We ran r²SCAN+rVV10 on ordered W0.25Mo0.75S0.5Se1.5 [#6] and found that its lattice constant a is 5.659 angstrom, its length of lattice vector b is 3.270 angstrom and its lattice parameter c is 13.01 angstrom. When niobium substituting for scandium in In3Zn3Sc2 [#47] (1 in 8) is calculated with PET-OMAD-S (machine-learned potential), the energy of substitution is 0.91 eV. When a neutral titanium-site vacancy (site 2 of 2) in PtTi3Se6 [#148] (30-atom cell, from the pure elements) is calculated with r2SCAN meta-GGA, the formation energy E_f is 3.79 eV. We ran MACE-MPA-0 (machine-learned potential) on Ge4Sn2SeTe5 [#8] (remark: doubtful) and found that its atomic volume is 29.3 Å³/atom. We ran SevenNet-0 (machine-learned potential) on Cu2Ba2S3O [#69] and found that its Voigt–Reuss–Hill shear modulus is 22.91 GPa, its E_VRH is 59.76 GPa, its maximum phonon frequency at Γ (simulation cell) is 431.0 cm⁻¹, its Hill-averaged Poisson ratio is 0.304, its polycrystalline longitudinal sound velocity is 4.146 km/s and its speed of sound (shear waves, polycrystal) is 2.200 km/s. When the (110) surface of FeCo4Pt5 [Pmmm] (4.3 Å film) is calculated with DFT (PBEsol), the magnetic moment is 1.35 Bohr magnetons per atom. When ordered Mg0.5Zn0.5Ag2SiS4 [#38] is calculated with HSE06 hybrid DFT, the formation energy is -0.66 eV atom⁻¹. We ran r2SCAN meta-GGA on Fe substituting for Al (6-fold site) in Pt2Al3 [P-3m1] (1 in 18) and found that its lattice constant a is 4.209 angstrom, its lattice parameter c is 5.196 angstrom, its average bond length at the dopant site (6 nearest neighbors) is 2.582 angstrom and its relative change in mean atomic volume is 0.037 %. We ran r2SCAN meta-GGA on a (11-20) film of SrLaZn2Si2 (about 8 Å thick (on the ordered crystal's own axes), with Ce for the outermost La) and found that its magnetic moment is 0.22 Bohr magnetons per atom. When Sc7ZrMg6 [#38] is calculated with r2SCAN meta-GGA, the formation energy is -0.04 eV atom⁻¹. We ran DFT (PBEsol) on a neutral selenium-site vacancy (site 5 of 5) in ordered CdS0.1Se0.5Te0.4 [#1] (40-atom cell) and found that its calculated max. energy gap near EF is 0.377 eV and its calculated occupied-unoccupied gap is 0.377 eV. When ordered Zn0.25Cd0.25Hg0.5Te [#111] is calculated with vdW-DF-C09 (remark: doubtful: it includes the strain energy of another functional's geometry), the formation energy is -0.15 eV atom⁻¹. We ran DFT (PBEsol) on In4IrCa(001) surface [#51] (7.4 Å film) and found that its density of states within about 0.2 eV of the Fermi energy is 0.880 states/eV per atom. We ran r²SCAN+SOC on a neutral tin-site vacancy (site 2 of 2) in Sn3Pb5Te8 [#65] (32-atom cell, from the pure elements) (remark: doubtful: it includes the strain energy of another functional's geometry) and found that its formation energy E_f is 1.20 eV. When In3ScY2Se6(010) surface [#12] (18.0 Å film) is calculated with DFT-LDA, the calculated minimum direct energy gap is 0.699 eV. We ran r2SCAN meta-GGA on a neutral Nb vacancy (next to 12 Co and 4 Nb) in Nb3Co8Al [P3m1] (36-atom cell) and found that its density of states within about 0.4 eV of the Fermi energy is 0.997 states/eV per atom, its spin polarization near EF is -31.65 %, its net μ_spin per cell is 38.59 μB and its highest spin magnetic moment among all atomic sites is 1.832 μB. When neutral silver on the hafnium site in Ag3HfS4 [#215] (32-atom cell) is calculated with r²SCAN+SOC, the density of states within about 0.4 eV of the Fermi energy is 0.675 states/eV per atom. We ran r²SCAN+SOC on Al2GaV5(100) surface [#139] (9.1 Å film) and found that its work function Φ is 4.52 eV. We ran r2SCAN meta-GGA on Pt8Cr2V(001) surface [#71] (11.5 Å film) and found that its work function Φ is 4.95 eV. When In3Y2La [#123] is calculated with r2SCAN meta-GGA, the atomic volume is 27.9 Å³/atom. When a neutral native phosphorus interstitial in AlIn2P3 [#6] (24-atom cell) is calculated with DD-RSH-CAM (remark: doubtful), the net μ_spin per cell is 0.500 μB and the highest spin magnetic moment among all atomic sites is 0.131 μB. When Ni4GdAs2(100) surface [#136] (10.8 Å film) is calculated with DFT (PBEsol), the density of states within about 0.2 eV of the Fermi energy is 0.994 states/eV per atom, the spin polarization near EF is -1.47 % and the highest spin magnetic moment among all atomic sites is 6.959 μB. We ran DFT (PBEsol) on TiTe4 [#124] and found that its formation energy is -0.45 eV atom⁻¹. When a sheet of VTe4 [#125] (1 layer) is calculated with rVV10, the energy of cleavage is 0.39 J m-2.